DFT results

formula & symmetry & method & result \\
\hline
CaLaO(BO3) & Pnma & DFT-r2SCAN & volume 14 Å³/atom \\
GaCr₅Se₈ & F4̄3m, cubic & DFT-r2SCAN & nearest neighbours (Ga–Se) 2.46 Å; nearest neighbours (Cr–Se) 2.48 Å \\
Sc2Se & Cmcm & DFT-r2SCAN & resistivity at 300 K 60 μΩ cm \\
MgCdSn₂P₄ & I4̄, tetragonal & r²SCAN with spin–orbit coupling & undoped Seebeck coefficient (a, 900 K) -433 μV/K; undoped Seebeck coefficient (c, 900 K) -355 μV/K \\